Crystal  System  Method  Remark  Si 2p chemical shift from the average binding energy in the bulk-like region of the amorphous SiO$_2$ in the absence of the defect [eV]  Si 2p initial-state shift with respect to the average binding energy in the interior of the amorphous SiO$_2$ without the defect [eV]  Screening contribution to the Si 2p binding-energy shift with respect to the average inside the a-SiO$_2$ without the defect [eV]
a-SiO$_2$-coated a-InGaZnO$_4$  Si atom (bonded to 3 O at 1.62 to 1.63 Å and 1 Si at 2.50 Å; 1.3 Å from the defect's centre; 4.0 Å into the amorphous SiO2 from the interface) at an O vacancy (charge 0; 3.0 Å into the amorphous SiO2 from the interface) in a stack  PBEsol ΔSCF on HSE06 geometries  atoms' shifts narrowly missed their lab check; one small model of the interface; the frozen core made Si's shifts 12% too large in test molecules  -0.42  0.18  -0.60